ordered AlP₀.₂₅As₀.₂₅Sb₀.₅ [P3m1, No. 156], (11-20)-oriented surface, 10.3-Å-thick slab by HISS → electron affinity 3.71 eV
ordered Sc₂Te₀.₂₅Se₀.₇₅ [Amm2, No. 38] by r2SCAN meta-GGA → ΔH_f -1.02 eV per atom